Simulation summary

According to G0W0@ωB97X-D3(BJ)//ωB97X-D3(BJ), gaseous BH2Et (name: ethylborane) (remark: not checked against measurements) has a binding energy of occupied level 8 (counted from the highest, with levels of like energy grouped) of 20.9 eV and a binding energy of occupied level 9 (counted from the highest, with levels of like energy grouped) of 24.4 eV.
According to G0W0@ωB97X-D3(BJ)//ωB97X-D3(BJ), gaseous ZnEt(SMe) (name: ethyl(methanethiolato)zinc) (remark: not checked against measurements) has a binding energy of occupied level 8 (counted from the highest, with levels of like energy grouped) of 14.8 eV, a binding energy of occupied level 9 (counted from the highest, with levels of like energy grouped) of 14.9 eV, a binding energy of occupied level 10 (counted from the highest, with levels of like energy grouped) of 16.9 eV, a binding energy of occupied level 11 (counted from the highest, with levels of like energy grouped) of 17.0 eV, a binding energy of occupied level 12 (counted from the highest, with levels of like energy grouped) of 19.9 eV and a binding energy of occupied level 13 (counted from the highest, with levels of like energy grouped) of 20.1 eV.
According to G0W0@ωB97X-D3(BJ)//ωB97X-D3(BJ), gaseous Mg(EtCp)2 (name: bis(ethylcyclopentadienyl)magnesium) (remark: not checked against measurements) has a binding energy of occupied level 8 (counted from the highest, with levels of like energy grouped) of 13.3 eV, a binding energy of occupied level 9 (counted from the highest, with levels of like energy grouped) of 13.6 eV, a binding energy of occupied level 10 (counted from the highest, with levels of like energy grouped) of 14.5 eV, a binding energy of occupied level 11 (counted from the highest, with levels of like energy grouped) of 15.1 eV, a binding energy of occupied level 12 (counted from the highest, with levels of like energy grouped) of 15.6 eV and a binding energy of occupied level 13 (counted from the highest, with levels of like energy grouped) of 16.5 eV.
At the G0W0@ωB97X-D3(BJ)//ωB97X-D3(BJ) level, gaseous GaF3(SMe2) (name: (dimethyl sulfide)trifluorogallium) (remark: not checked against measurements) shows a binding energy of occupied level 8 (counted from the highest, with levels of like energy grouped) of 14.9 eV, a binding energy of occupied level 9 (counted from the highest, with levels of like energy grouped) of 15.8 eV, a binding energy of occupied level 10 (counted from the highest, with levels of like energy grouped) of 16.2 eV, a binding energy of occupied level 11 (counted from the highest, with levels of like energy grouped) of 16.4 eV, a binding energy of occupied level 12 (counted from the highest, with levels of like energy grouped) of 16.8 eV and a binding energy of occupied level 13 (counted from the highest, with levels of like energy grouped) of 17.3 eV.
At the G0W0@ωB97X-D3(BJ)//ωB97X-D3(BJ) level, gaseous GaMe2F (name: fluorodimethylgallium) (remark: not checked against measurements) shows a binding energy of occupied level 8 (counted from the highest, with levels of like energy grouped) of 26.4 eV and a binding energy of occupied level 9 (counted from the highest, with levels of like energy grouped) of 34.6 eV.
At the G0W0@ωB97X-D3(BJ)//ωB97X-D3(BJ) level, gaseous GaF3(NHMe2) (name: (dimethylamine)trifluorogallium) (remark: not checked against measurements) shows a binding energy of occupied level 8 (counted from the highest, with levels of like energy grouped) of 16.4 eV, a binding energy of occupied level 9 (counted from the highest, with levels of like energy grouped) of 17.0 eV, a binding energy of occupied level 10 (counted from the highest, with levels of like energy grouped) of 18.0 eV, a binding energy of occupied level 11 (counted from the highest, with levels of like energy grouped) of 18.9 eV, a binding energy of occupied level 12 (counted from the highest, with levels of like energy grouped) of 22.9 eV and a binding energy of occupied level 13 (counted from the highest, with levels of like energy grouped) of 24.6 eV.
At the G0W0@ωB97X-D3(BJ)//ωB97X-D3(BJ) level, gaseous Bi(OtBu)3 (name: tris(tert-butoxo)bismuth) (remark: not checked against measurements) shows a binding energy of occupied level 8 (counted from the highest, with levels of like energy grouped) of 12.5 eV, a binding energy of occupied level 9 (counted from the highest, with levels of like energy grouped) of 12.6 eV, a binding energy of occupied level 10 (counted from the highest, with levels of like energy grouped) of 12.9 eV, a binding energy of occupied level 11 (counted from the highest, with levels of like energy grouped) of 13.2 eV, a binding energy of occupied level 12 (counted from the highest, with levels of like energy grouped) of 13.5 eV and a binding energy of occupied level 13 (counted from the highest, with levels of like energy grouped) of 13.9 eV.
At the G0W0@ωB97X-D3(BJ)//ωB97X-D3(BJ) level, gaseous SnH3(OiPr) (name: trihydrido(isopropoxo)tin) (remark: not checked against measurements) shows a binding energy of occupied level 8 (counted from the highest, with levels of like energy grouped) of 14.7 eV, a binding energy of occupied level 9 (counted from the highest, with levels of like energy grouped) of 15.3 eV, a binding energy of occupied level 10 (counted from the highest, with levels of like energy grouped) of 15.8 eV, a binding energy of occupied level 11 (counted from the highest, with levels of like energy grouped) of 17.5 eV, a binding energy of occupied level 12 (counted from the highest, with levels of like energy grouped) of 19.2 eV and a binding energy of occupied level 13 (counted from the highest, with levels of like energy grouped) of 22.4 eV.